Calculated properties

Formula  Case  Method  Remark  VBM of a-SiO2 referenced to the VBM of a-HfO2 [eV]  Conduction-band discontinuity ΔEc, amorphous HfO2 minus amorphous SiO2 [eV]
HfO2/SiO2 stack on a (110)-oriented silicon substrate, with SiO2 next to the silicon  interface 2, the first interface of SiO2 with HfO2  HSE06  one small model of the interface; this method missed its lab check  -0.86  -1.06